DFT results

Ca2LaO6Ru (space group Pc) (calculated at 300 K) was studied in r²SCAN, where its lattice thermal conductivity (a) equals 2.0 W/(m K), its lattice thermal conductivity (b) equals 2.2 W/(m K) and its lattice thermal conductivity (c) equals 2.1 W/(m K).

Cl6Cs2Th (space group P-3m1) was studied in r2SCAN and r2SCAN+rVV10, where its electronic permittivity equals 2.83, its ionic permittivity equals 3.86, its refractive index equals 1.68, its birefringence equals 0.023, its reflectance below the gap equals 0.065 and its electronic polarisability equals 26.6 Å³ per formula unit.